{"formula": "F diffusion along the Σ13 (431)[1̄11] STGB in bcc W", "xc": "RPBE", "remark": "the same calculation in r2SCAN missed its lab check", "activation energy including any defect formation (along [-111]) [eV]": 0.59, "activation energy including any defect formation (along [2-57]) [eV]": 2.12, "activation energy in the easiest direction minus the bulk's [eV]": -0.55, "activation energy in the easiest direction minus the bulk's, plus the segregation energy [eV]": -3.16}